Within r2SCAN+rVV10, tetragonal (P42/nmc) Hf0.5Zr0.5O2 with Sr on 3.12% of the cation sites and compensating vacancies on 1.56% of the O sites (clamped to the polar phase's (111) plane at -2% biaxial strain, in its own lowest orientation, one quasi-random Zr16Hf15SrO63 cell) (remark: the tetragonal cell is distorted, and is tetragonal only on average) is found to have a mean Born effective charge of Sr of 2.62 e, a mean Born effective charge of Hf of 5.22 e, a mean Born effective charge of Zr of 5.36 e and a mean Born effective charge of O of -2.65 e.